{"formula": "monoclinic HfO2", "sg": "P21/c", "case": "Si on Hf's site next to interstitial H, net spin 0 μB at charge +1 and 1 μB at charge 0", "xc": "HISS", "remark": "one charge is never the lowest (negative U); one vibration describes it poorly; such values missed their lab check", "electron–phonon coupling strength (Huang–Rhys factor) in charge state +1, from the geometry of charge state 0": 55, "accepting-mode phonon energy ħΩ for charge state +1, along the +1/0 configuration coordinate [meV]": 58, "accepting-mode phonon energy ħΩ for charge state 0, along the +1/0 configuration coordinate [meV]": 31}